DFT results

r2SCAN on r2SCAN+rVV10 geometries predicts that one HF molecule in amorphous As2Se3 network (remark: not checked against measurements; a learned potential made the glass; in some cells a lower path may be missing, or the gas only turns or shifts at the saddle) has a barrier to permeation (highest point of the easiest path through the glass, relative to the free gas, median over 5 cells) of 0.38 eV and a barrier to diffusion (highest point of the easiest path through the glass, relative to the lowest site, median over 5 cells) of 0.74 eV.